DFT results

## Sc2InAuO6 (No. 2)
SOGGA11 results
remark: doubtful: it includes the strain energy of another functional's geometry
energy of mixing ΔE_mix (reference states: Sc3AuO6 and In3AuO6, both in space group P-1): 3.554 meV atom⁻¹